r2SCAN+rVV10 with PBEsol's Born charges and ε∞ gives TiO₂ anatase ((101) epilayer, in-plane biaxial strain +1%, space group C2/m, anatase prototype axes, monodomain, strain clamped, T = 0 K) (remark: this method missed its lab check) a permittivity between fields of ±1 MV/cm (normal to the film) of 49.5, a polarization induced by 1 MV/cm (normal to the film) of 4.29 μC/cm² and an energy density stored at 1 MV/cm (normal to the film) of 2.14 J/cm³.
PBEsol gives TiO₂ in the rutile structure with Al on 2 of the Ti sites and 1 O site left vacant in 16 formula units (lowest arrangement found, (100) film at -2% biaxial strain, space group Cm, the ideal rutile cell's axes, single domain at 0 K and fixed strain) (remark: the same calculation in r2SCAN+rVV10 missed its lab check; the rutile cell can't hold a distortion that may lower it; the cell is polar, so this may be a frozen ferroelectric's response; undoped rutile TiO2 comes out much too soft) a permittivity between fields of ±1 MV/cm (normal to the film) of 96.4, a polarization induced by 1 MV/cm (normal to the film, in the stiffer sense) of 8.22 μC/cm² and an energy density stored at 1 MV/cm (normal to the film, in the stiffer sense) of 3.78 J/cm³.